At the r2SCAN+rVV10 level, a free-standing (001) slab of polar orthorhombic (Pca21) Hf₀.₅Zr₀.₅O₂ with 3 cation layers (c-axis polarization, alternating hafnium and zirconium planes, uptake of 1 OH⁻ per 26 Å² on the positive face and as many H⁺ on the negative face) (remark: not checked against measurements) shows a mean cation Bader charge in cation layer 1 (counted from the polarization's positive face) of 2.63 e, a mean cation Bader charge in cation layer 2 (counted from the polarization's positive face) of 2.67 e and a mean cation Bader charge in cation layer 3 (counted from the polarization's positive face) of 2.63 e. According to r2SCAN+rVV10, a free-standing (011) slab of polar orthorhombic (Pca21) HfO₂ with 8 cation layers (polar axis ∥ c, 1×2 cell (74 Å²), F⁻ added on the (+) face and O→F substitution on the (−) face, 3 each per cell) (remark: not checked against measurements; it may have no barrier to the lower form; only metastable) has a mean cation Bader charge in cation layer 1 (counted from the polarization's positive face) of 2.63 e, a mean cation Bader charge in cation layer 2 (counted from the polarization's positive face) of 2.66 e, a mean cation Bader charge in cation layer 3 (counted from the polarization's positive face) of 2.66 e, a mean cation Bader charge in cation layer 4 (counted from the polarization's positive face) of 2.66 e, a mean cation Bader charge in cation layer 5 (counted from the polarization's positive face) of 2.66 e and a mean cation Bader charge in cation layer 6 (counted from the polarization's positive face) of 2.65 e. According to r2SCAN+rVV10, an isolated slab with 2 metal-atom layers built from bulk P21/c ZrO₂ in the (001) orientation (after in-plane lattice relaxation, areas referred to the as-cut slab, bare surfaces) (remark: not checked against measurements; the film left that phase as it relaxed, and what it became depends on the search) has a mean cation Bader charge in cation layer 1 (counted from the surface, mean of both faces) of 2.61 e.